Computed values

r²SCAN gives Si: silicon with 1 B and 2 Sb added, and 2 Si removed, structure 51cfd0 a relative energy (starting structure = 0) of -0.24 eV.